Calculated properties

We ran ωB97X-D3(BJ) on the reaction of CuCl with HBr to form CuBr and HCl in the gas phase and found that its distance between the Cu and Cl atoms of the reacting bond in the first reactant is 2.08 Å, its Mayer bond index for the Cu-Cl bond that reacts in the first reactant is 0.94, its Hirshfeld partial charge on the Cu atom of the first reactant is 0.42 e, its bond distance d(H–Br) (reactant 2, reacting bond) is 1.42 Å and its H-Br Mayer BO (reacting bond, reactant 2) is 0.99.